Simulation summary

TiN(100) (clean surface), Cl atom (in Cl2Ti; bonded to Ti, and to Ti of the surface; one of 2 alike) of the adsorbed product of the step TiCl3* → TiCl2* + Cl* (earlier: TiCl4 dissociates at its bond to Cl), 0.86 nm⁻² coverage by r2SCAN on r2SCAN+rVV10 geometries (remark: the product may have lower forms) -> ground-state Bader charge of Cl -0.68 e, final-state partial charge on Cl from Bader analysis, including the charge of the core hole -0.05 e, number of electrons gained by the adsorbate on core-hole formation from Bader analysis, which overestimates the charge transfer 0.66
germanium (100) surface in the 2×1 reconstruction with one hydrogen atom bonded to each dimer atom, Cl atom (bonded to Hf; one of 4 alike) of intact adsorbed HfCl4, 0.78 nm⁻² coverage by r2SCAN on r2SCAN+rVV10 geometries -> ground-state Bader charge of Cl -0.58 e, final-state partial charge on Cl from Bader analysis, including the charge of the core hole 0.11 e, number of electrons gained by the adsorbate on core-hole formation from Bader analysis, which overestimates the charge transfer 0.20, difference between the highest and lowest initial-state Cl 2p3/2 shifts of like atoms 0.16 eV
hydroxylated monoclinic ZrO2(-111) surface (4.5 bridging OH/nm²), Cl atom (bonded to Si) of intact adsorbed SiCl4, 0.75 nm⁻² coverage by r2SCAN on r2SCAN+rVV10 geometries (remark: partly dissociated, with a bond stretched by over 18%; a bond of the surface opens) -> ground-state Bader charge of Cl -0.74 e, final-state partial charge on Cl from Bader analysis, including the charge of the core hole 0.02 e, number of electrons gained by the adsorbate on core-hole formation from Bader analysis, which overestimates the charge transfer 0.18
W(110) slab with a p(2×1) array of O adatoms in threefold-coordinated hollows (½ monolayer), Cl atom (bonded to 3 W of the surface) of the adsorbed product of the step HfCl4 → HfCl3* + Cl*, 0.88 nm⁻² coverage by r2SCAN on r2SCAN+rVV10 geometries (remark: the product may have lower forms) -> ground-state Bader charge of Cl -0.55 e, final-state partial charge on Cl from Bader analysis, including the charge of the core hole -0.04 e, number of electrons gained by the adsorbate on core-hole formation from Bader analysis, which overestimates the charge transfer 0.53
bare, distorted (100) surface of cubic TaN, Cl atom (in Cl2Ge; bonded to Ge, and to Ta of the surface; one of 2 alike) of reacted GeCl4 (split into Cl2Ge (on Ta) and 2 × Cl (on Ta)), 0.65 nm⁻² coverage by r2SCAN on r2SCAN+rVV10 geometries (remark: the thin slab distorts; the surface is metastable, as it has a lower form; other products may be lower) -> ground-state Bader charge of Cl -0.63 e, final-state partial charge on Cl from Bader analysis, including the charge of the core hole -0.02 e, number of electrons gained by the adsorbate on core-hole formation from Bader analysis, which overestimates the charge transfer 0.56, difference between the highest and lowest initial-state Cl 2p3/2 shifts of like atoms 0.07 eV
clean (111) surface of iridium, Cl atom (bonded to Si, and to Ir of the surface) of intact adsorbed SiCl2, 0.98 nm⁻² coverage by r2SCAN on r2SCAN+rVV10 geometries (remark: at best metastable, as a reacted form is lower) -> ground-state Bader charge of Cl -0.63 e, final-state partial charge on Cl from Bader analysis, including the charge of the core hole -0.07 e, number of electrons gained by the adsorbate on core-hole formation from Bader analysis, which overestimates the charge transfer 0.73
wurtzite (B4) ZnO with a bare (10-10) surface, Cl atom (bonded to 2 Zn of the surface) of the adsorbed product of the step SiCl3* → SiCl2* + Cl* (earlier: Si2Cl6 dissociates at its bond to SiCl3; SiCl3 = trichlorosilyl), 0.75 nm⁻² coverage by r2SCAN on r2SCAN+rVV10 geometries (remark: the product may have lower forms) -> ground-state Bader charge of Cl -0.60 e, final-state partial charge on Cl from Bader analysis, including the charge of the core hole 0.07 e, number of electrons gained by the adsorbate on core-hole formation from Bader analysis, which overestimates the charge transfer 0.28
low-cristobalite SiO2(101) with surface chlorine at an areal density of 4.9 nm⁻², surface Cl atom (bonded to O of the adsorbate; 0.6 Å above the adsorbate-free surface's top heavy atom) beside reacted O3 (turned into ClO3 (with Cl from the slab, on Si)), 0.61 nm⁻² coverage by r2SCAN on r2SCAN+rVV10 geometries (remark: other products may be lower) -> ground-state Bader charge of Cl 0.08 e
bare CoSi2(111), ending in a Si-Co-Si trilayer, Cl atom (bonded to Si and Co of the surface) of reacted GaCl3 (split into Cl2Ga (on Co and Si) and Cl (on Co and Si)), coverage 0.91 per nm² by r2SCAN on r2SCAN+rVV10 geometries (remark: other products may be lower) -> ground-state Bader charge of Cl -0.67 e, final-state partial charge on Cl from Bader analysis, including the charge of the core hole -0.09 e, number of electrons gained by the adsorbate on core-hole formation from Bader analysis, which overestimates the charge transfer 0.48
clean (0001) surface of titanium, Cl atom (in Cl4Mo; bonded to Mo, and to 3 Ti of the surface; one of 3 alike) of the adsorbed product of the step MoCl5 → MoCl4* + Cl*, 0.84 nm⁻² coverage by r2SCAN on r2SCAN+rVV10 geometries (remark: the product may have lower forms) -> ground-state Bader charge of Cl -0.77 e, final-state partial charge on Cl from Bader analysis, including the charge of the core hole -0.20 e, number of electrons gained by the adsorbate on core-hole formation from Bader analysis, which overestimates the charge transfer 0.57, difference between the highest and lowest initial-state Cl 2p3/2 shifts of like atoms 0.12 eV